Within PBEsol+D3(BJ), the (010) face of orthorhombic tellurium dioxide (TeO$_2$) in Fdd2, #43 (slab thickness = 10.6 Å) is found to have a valence band maximum below the vacuum level of 5.31 eV. Within HSEsol, a 2D sheet of thallium oxychloride (TlOCl) is found to have a valence band maximum below the vacuum level of 8.43 eV. The (110) face of tetragonal cadmium(II) oxide (CdO) in I4/mcm, #140 (slab thickness = 10.8 Å) was studied in r2SCAN, where its valence band maximum below the vacuum level equals 4.92 eV. Within PBEsol, orthorhombic In$_3$AsSSe$_2$(100) surface in Pmn2$_1$, #31 (slab thickness = 10.3 Å) is found to have a valence band maximum below the vacuum level of 5.33 eV. monoclinic Ge$_2$Si$_5$C(010) surface in Cm, #8 (slab thickness = 3.7 Å) was studied in r2SCAN, where its valence band maximum below the vacuum level equals 4.90 eV. A 2D sheet of monoclinic ordered HfS$_{1.6}$Se$_{0.4}$ in C2/m, #12 (1-layer slab) was studied in r²SCAN+rVV10, where its valence band maximum below the vacuum level equals 6.42 eV. a Ga2SSeTe(010) slab in Cm, no. 8 (5.8-Å-thick slab) was studied in r2SCAN, where its valence band maximum below the vacuum level equals 5.91 eV. The (10-10) face of trigonal cesium hexachloroplumbate(IV) (Cs$_2$PbCl$_6$) in P-3m1, #164 (slab thickness = 6.3 Å) was studied in N12, where its valence band maximum below the vacuum level equals 6.24 eV. A 2D sheet of monoclinic InSiS$_3$ in C2/m, #12 (1-layer slab) was studied in r²SCAN+D3(BJ), where its valence band maximum below the vacuum level equals 6.25 eV. Within r²SCAN+rVV10, a 2D sheet of tetragonal ordered BiOCl$_{0.5}$Br$_{0.5}$ in P4mm, #99 (1-layer slab) is found to have a valence band maximum below the vacuum level of 7.59 eV. Within HSE12s, tetragonal ordered Rb$_{0.5}$Li$_{0.5}$Cl(100) surface in P4/nmm, #129 (slab thickness = 11.8 Å) (remark: doubtful: the k-points may have missed a band edge, or a crossing of bands) is found to have a valence band maximum below the vacuum level of 7.52 eV. The (11-20) surface of HgZnS2 in R3m (7.9 Å film) was studied in HSE06, where its valence band maximum below the vacuum level equals 6.48 eV. Within LDA, monoclinic Mg$_2$HfO$_4$(100) surface in C2/m, #12 (slab thickness = 21.1 Å) is found to have a valence band maximum below the vacuum level of 6.45 eV. A 2D sheet of monoclinic BiSb$_2$GaSe$_6$ in Cm, #8 (3-layer slab) was studied in rVV10 (remark: doubtful), where its valence band maximum below the vacuum level equals 5.53 eV. The (11-20) surface of CaAg2S2 in P-3m1 (6.2 Å film) was studied in LDA+SOC, where its valence band maximum below the vacuum level equals 4.83 eV. monoclinic Fr$_2$Na$_3$Br$_5$(010) surface in C2/m, #12 (slab thickness = 9.3 Å) was studied in HSE06, where its valence band maximum below the vacuum level equals 6.63 eV.